DFT results

ordered CdS0.5Se0.5 (P3m1), lattice parameters set to Hg2SSe values by DFT (PBEsol) → bulk modulus 49 GPa
ordered Ga0.8Al0.2P0.6As0.4 (Cm) by PET-OMAD-S (machine-learned potential) → bulk modulus 73 GPa
Cl6Rb2W (Fm-3m), lattice parameters set to Rb2WBr6 values by DFT (PBE) → bulk modulus 4 GPa
BGaP2 (P3m1) by PW91 → bulk modulus 104 GPa
Au (Fm-3m) by rev-vdW-DF2 → bulk modulus 160 GPa; vs measured: bulk modulus = 173.5 GPa (fcc, 298 K)
C2HfN3Nb4 (R3m) by PET-MAD-S 1.6 (machine-learned potential) → bulk modulus 268 GPa
KBiZr2O6 (P4/mmm) by CHGNet 0.3.0 (machine-learned potential) → bulk modulus 153 GPa
tin tetrachloride (P-43m) by rev-vdW-DF2 → bulk modulus 6 GPa